DFT results

Cd2Mn3O8 [C2/m]
functional: DFT-r2SCAN
O vacancy formation energy E_vac at the surface: 2.55 eV

MgVO3 [P-1], element: O, face: (1 0 -1)
functional: r2SCAN+U
O vacancy formation energy E_vac at the surface: 3.88 eV

Sr2MoO5 [P1, #1]
functional: r2SCAN+U
O vacancy formation energy E_vac at the surface: 3.84 eV

Mg8V5O16 [P1, #1]
functional: r2SCAN+U
O vacancy formation energy E_vac at the surface: 4.39 eV

U2O5 [Pbam, #55]
functional: DFT-r2SCAN
O vacancy formation energy E_vac at the surface: 3.99 eV

ErMn2O5 [Pbam]
functional: DFT-r2SCAN
O vacancy formation energy E_vac at the surface: 3.02 eV

Mg3Ni3MnO8 [R-3m, #166]
functional: r2SCAN+U
O vacancy formation energy E_vac at the surface: 3.66 eV

SrMo2O4 [I41/amd, #141]
functional: r2SCAN+U
O vacancy formation energy E_vac at the surface: 5.04 eV

BaSrInNbO6 [F-43m]
functional: DFT-r2SCAN
O vacancy formation energy E_vac at the surface: 3.01 eV

ZnMnGe2O6 [C2/c, #15]
functional: r2SCAN+U
O vacancy formation energy E_vac at the surface: 3.32 eV

CaGeVO4 [Pnma, #62]
functional: r2SCAN+U
O vacancy formation energy E_vac at the surface: 4.78 eV

CeHgV2O8 [I-4m2]
functional: DFT-r2SCAN
O vacancy formation energy E_vac at the surface: 2.77 eV

ZnW2O6 [Pmn21, #31]
functional: r2SCAN+U
O vacancy formation energy E_vac at the surface: 4.28 eV

Y2Mo3O12 [Pba2, #32]
functional: DFT-r2SCAN
O vacancy formation energy E_vac at the surface: 4.35 eV

orthorhombic GdVO3, element: O, face: (1 2 1)
functional: r2SCAN+U
O vacancy formation energy E_vac at the surface: 5.22 eV

inverse spinel NiFe2O4 [Imma, #74]
functional: r2SCAN+U
O vacancy formation energy E_vac at the surface: 2.02 eV